{"formula": "Mg2Cu2Zn", "sg": "Immm, No. 71", "xc": "r2SCAN meta-GGA", "mean net atomic charge of Mg from Bader analysis [e]": 1.54, "mean net atomic charge of Cu from Bader analysis [e]": -1.27, "mean net atomic charge of Zn from Bader analysis [e]": -0.55}
{"formula": "Ba3Ta2S7", "sg": "Cmmm, No. 65", "xc": "r2SCAN+rVV10", "mean net atomic charge of Ba from Bader analysis [e]": 1.50, "mean net atomic charge of Ta from Bader analysis [e]": 2.03, "mean net atomic charge of S from Bader analysis [e]": -1.22}
{"formula": "PTeCl9", "sg": "Ima2, No. 46", "xc": "r2SCAN+rVV10", "mean net atomic charge of P from Bader analysis [e]": 2.96, "mean net atomic charge of Te from Bader analysis [e]": 1.86, "mean net atomic charge of Cl from Bader analysis [e]": -0.54}
{"formula": "Heusler Ni2FeAl", "xc": "r2SCAN meta-GGA", "mean net atomic charge of Ni from Bader analysis [e]": -1.10, "mean net atomic charge of Fe from Bader analysis [e]": 0.38, "mean net atomic charge of Al from Bader analysis [e]": 1.82}
{"formula": "KPb2MnBr8", "sg": "P2/m, No. 10", "xc": "r2SCAN+U+rVV10", "mean net atomic charge of K from Bader analysis [e]": 0.84, "mean net atomic charge of Pb from Bader analysis [e]": 1.24, "mean net atomic charge of Mn from Bader analysis [e]": 1.40, "mean net atomic charge of Br from Bader analysis [e]": -0.59}
{"formula": "Zr2Cu2Si2AsP", "sg": "P4mm, No. 99", "xc": "r2SCAN meta-GGA", "mean net atomic charge of Zr from Bader analysis [e]": 1.61, "mean net atomic charge of Cu from Bader analysis [e]": 0.15, "mean net atomic charge of Si from Bader analysis [e]": -0.61, "mean net atomic charge of As from Bader analysis [e]": -1.10, "mean net atomic charge of P from Bader analysis [e]": -1.19}
{"formula": "PdN4H12I8", "sg": "P2_1/m, No. 11", "xc": "r2SCAN+rVV10", "mean net atomic charge of Pd from Bader analysis [e]": 0.77, "mean net atomic charge of N from Bader analysis [e]": -1.09, "mean net atomic charge of H from Bader analysis [e]": 0.43, "mean net atomic charge of I from Bader analysis [e]": -0.19}
{"formula": "Ag5Cl8", "sg": "C2/m", "xc": "r2SCAN+rVV10", "mean net atomic charge of Ag from Bader analysis [e]": 0.76, "mean net atomic charge of Cl from Bader analysis [e]": -0.47}
{"formula": "Ca2LaZn2In2", "sg": "R-3m", "xc": "r2SCAN meta-GGA", "mean net atomic charge of Ca from Bader analysis [e]": 1.27, "mean net atomic charge of La from Bader analysis [e]": 1.41, "mean net atomic charge of Zn from Bader analysis [e]": -0.61, "mean net atomic charge of In from Bader analysis [e]": -1.36}
{"formula": "Ta5B6", "sg": "Cmmm", "xc": "r2SCAN meta-GGA", "mean net atomic charge of Ta from Bader analysis [e]": 1.23, "mean net atomic charge of B from Bader analysis [e]": -1.03}
{"formula": "YTi2Pd9", "sg": "P4/mmm, No. 123", "xc": "r2SCAN meta-GGA", "mean net atomic charge of Y from Bader analysis [e]": 1.71, "mean net atomic charge of Ti from Bader analysis [e]": 1.58, "mean net atomic charge of Pd from Bader analysis [e]": -0.54}
{"formula": "Ba2PdSn6", "sg": "P-3m1", "xc": "r2SCAN meta-GGA", "mean net atomic charge of Ba from Bader analysis [e]": 1.22, "mean net atomic charge of Pd from Bader analysis [e]": -0.77, "mean net atomic charge of Sn from Bader analysis [e]": -0.28}
{"formula": "TlPbMnCl5", "sg": "C2/c", "xc": "r2SCAN+U+rVV10", "mean net atomic charge of Tl from Bader analysis [e]": 0.79, "mean net atomic charge of Pb from Bader analysis [e]": 1.35, "mean net atomic charge of Mn from Bader analysis [e]": 1.42, "mean net atomic charge of Cl from Bader analysis [e]": -0.71}
{"formula": "Au5Zn2Al2", "sg": "C2/m", "xc": "r2SCAN meta-GGA", "mean net atomic charge of Au from Bader analysis [e]": -1.00, "mean net atomic charge of Zn from Bader analysis [e]": 0.60, "mean net atomic charge of Al from Bader analysis [e]": 1.91}
{"formula": "CsMgAlH6", "sg": "Imma", "xc": "r2SCAN meta-GGA", "mean net atomic charge of Cs from Bader analysis [e]": 0.83, "mean net atomic charge of Mg from Bader analysis [e]": 1.67, "mean net atomic charge of Al from Bader analysis [e]": 2.36, "mean net atomic charge of H from Bader analysis [e]": -0.81}
{"formula": "CuZnRuO4", "sg": "Imma", "xc": "r2SCAN+U", "mean net atomic charge of Cu from Bader analysis [e]": 1.19, "mean net atomic charge of Zn from Bader analysis [e]": 1.35, "mean net atomic charge of Ru from Bader analysis [e]": 1.85, "mean net atomic charge of O from Bader analysis [e]": -1.10}
{"formula": "C17H19NO2S", "sg": "Cc, No. 9", "xc": "r2SCAN+rVV10", "mean net atomic charge of C from Bader analysis [e]": 0.09, "mean net atomic charge of H from Bader analysis [e]": 0.10, "mean net atomic charge of O from Bader analysis [e]": -1.28, "mean net atomic charge of N from Bader analysis [e]": -1.15, "mean net atomic charge of S from Bader analysis [e]": 0.20}
{"formula": "Pd2PtGa", "sg": "P4/mbm, No. 127", "xc": "r2SCAN meta-GGA", "mean net atomic charge of Pd from Bader analysis [e]": -0.14, "mean net atomic charge of Pt from Bader analysis [e]": -0.54, "mean net atomic charge of Ga from Bader analysis [e]": 0.83}
{"formula": "Cs3Tl(SO4)2", "sg": "P-3m1, No. 164", "xc": "r2SCAN meta-GGA", "mean net atomic charge of Cs from Bader analysis [e]": 0.90, "mean net atomic charge of Tl from Bader analysis [e]": 0.87, "mean net atomic charge of S from Bader analysis [e]": 4.03, "mean net atomic charge of O from Bader analysis [e]": -1.45}
{"formula": "CoRhCuGe", "sg": "F-43m, No. 216", "xc": "r2SCAN meta-GGA", "mean net atomic charge of Co from Bader analysis [e]": 0.19, "mean net atomic charge of Rh from Bader analysis [e]": -0.59, "mean net atomic charge of Cu from Bader analysis [e]": 0.16, "mean net atomic charge of Ge from Bader analysis [e]": 0.24}
{"formula": "Ca3Ga2Al9", "sg": "Immm, No. 71", "xc": "r2SCAN meta-GGA", "mean net atomic charge of Ca from Bader analysis [e]": 1.31, "mean net atomic charge of Ga from Bader analysis [e]": -1.13, "mean net atomic charge of Al from Bader analysis [e]": -0.19}
{"formula": "Au5Cd8", "sg": "I-43m, No. 217", "xc": "r2SCAN meta-GGA", "mean net atomic charge of Au from Bader analysis [e]": -0.59, "mean net atomic charge of Cd from Bader analysis [e]": 0.37}
{"formula": "PtCrO4", "sg": "I4_1md, No. 109", "xc": "r2SCAN meta-GGA", "mean net atomic charge of Pt from Bader analysis [e]": 1.79, "mean net atomic charge of Cr from Bader analysis [e]": 2.05, "mean net atomic charge of O from Bader analysis [e]": -0.96}
{"formula": "Ag4Au4In", "sg": "I4/mmm", "xc": "r2SCAN meta-GGA", "mean net atomic charge of Ag from Bader analysis [e]": 0.11, "mean net atomic charge of Au from Bader analysis [e]": -0.28, "mean net atomic charge of In from Bader analysis [e]": 0.70}
{"formula": "RbLi2PuCl6", "sg": "R-3, No. 148", "xc": "r2SCAN+U", "mean net atomic charge of Rb from Bader analysis [e]": 0.90, "mean net atomic charge of Li from Bader analysis [e]": 0.92, "mean net atomic charge of Pu from Bader analysis [e]": 2.06, "mean net atomic charge of Cl from Bader analysis [e]": -0.80}
{"formula": "KPbO2", "sg": "P-1", "xc": "r2SCAN meta-GGA", "mean net atomic charge of K from Bader analysis [e]": 0.83, "mean net atomic charge of Pb from Bader analysis [e]": 1.59, "mean net atomic charge of O from Bader analysis [e]": -1.21}
{"formula": "KMnTe2", "sg": "I-4m2, No. 119", "xc": "r2SCAN+rVV10", "mean net atomic charge of K from Bader analysis [e]": 0.80, "mean net atomic charge of Mn from Bader analysis [e]": 0.92, "mean net atomic charge of Te from Bader analysis [e]": -0.86}
{"formula": "Ag5(SeO4)F2", "sg": "Amm2, No. 38", "xc": "r2SCAN meta-GGA", "mean net atomic charge of Ag from Bader analysis [e]": 0.62, "mean net atomic charge of Se from Bader analysis [e]": 2.69, "mean net atomic charge of O from Bader analysis [e]": -1.07, "mean net atomic charge of F from Bader analysis [e]": -0.75}
{"formula": "Sr2Zn4Ge3Si", "sg": "P-4m2", "xc": "r2SCAN meta-GGA", "mean net atomic charge of Sr from Bader analysis [e]": 1.39, "mean net atomic charge of Zn from Bader analysis [e]": 0.07, "mean net atomic charge of Ge from Bader analysis [e]": -0.83, "mean net atomic charge of Si from Bader analysis [e]": -0.54}
{"formula": "Ca2AuGa12", "sg": "P4/mmm, No. 123", "xc": "r2SCAN meta-GGA", "mean net atomic charge of Ca from Bader analysis [e]": 1.39, "mean net atomic charge of Au from Bader analysis [e]": -1.21, "mean net atomic charge of Ga from Bader analysis [e]": -0.13}
{"formula": "NiRhO4", "sg": "I4_1md, No. 109", "xc": "r2SCAN+U", "mean net atomic charge of Ni from Bader analysis [e]": 1.51, "mean net atomic charge of Rh from Bader analysis [e]": 1.86, "mean net atomic charge of O from Bader analysis [e]": -0.84}
{"formula": "C8H6BrNS2", "sg": "P2_1, No. 4", "xc": "r2SCAN+rVV10", "mean net atomic charge of C from Bader analysis [e]": 0.05, "mean net atomic charge of H from Bader analysis [e]": 0.08, "mean net atomic charge of N from Bader analysis [e]": -1.26, "mean net atomic charge of S from Bader analysis [e]": 0.23, "mean net atomic charge of Br from Bader analysis [e]": -0.10}